Simulation summary

Ni9PtFe2 in Cmmm, No. 65 was studied in DFT-PBEsol, where its DOS within ~0.4 eV of EF equals 1.097 states/eV per atom, its degree of spin polarisation around EF equals -50.01 % and its maximum local spin moment equals 2.817 μB.